At the r²SCAN+rVV10 level, monoclinic AlCdCuTe₃ [Cm] shows a density ρ of 5.52 g/cm³, a decomposition energy (negative if stable) of 16 meV/atom and an atomisation energy per atom of 3.19 eV per atom.

At the r²SCAN+U level, cubic Fe₄CoZnO₈ [F4̄3m] shows a density ρ of 5.23 g/cm³ and a decomposition energy (negative if stable) of 6 meV/atom.

At the r2SCAN meta-GGA level, GdGa2 [P6/mmm] shows a density ρ of 7.72 g/cm³, a decomposition energy (negative if stable) of -81 meV/atom, an atomisation energy per atom of 3.98 eV per atom and an electronic DOS g(E_F) of 0.36 per eV per atom.

According to r²SCAN+rVV10, Ag16Sn7IrTe16Se8 [Pm] has a density ρ of 6.18 g/cm³, a decomposition energy (negative if stable) of 103 meV/atom, an atomisation energy per atom of 3.12 eV per atom and an electronic DOS g(E_F) of 0.16 per eV per atom.

According to r2SCAN meta-GGA, orthorhombic AlSm₂Ge₃ [Pnma] has a density ρ of 6.85 g/cm³, a decomposition energy (negative if stable) of 5 meV/atom and an electronic DOS g(E_F) of 0.40 per eV per atom.

At the r²SCAN+rVV10 level, hexagonal Al₅Li [P6/mmm] shows a density ρ of 2.10 g/cm³, a decomposition energy (negative if stable) of 166 meV/atom, an atomisation energy per atom of 3.29 eV per atom and an electronic DOS g(E_F) of 0.41 per eV per atom.

According to B3LYP, MnSn15O32 [Fmmm] has a density ρ of 6.67 g/cm³ and a decomposition energy (negative if stable) of 12 meV/atom.

At the r2SCAN meta-GGA level, tetragonal Ga₂₄RhNb₇ [P4/mmm] shows a density ρ of 8.07 g/cm³, a decomposition energy (negative if stable) of 50 meV/atom, an atomisation energy per atom of 4.02 eV per atom and an electronic DOS g(E_F) of 0.25 per eV per atom.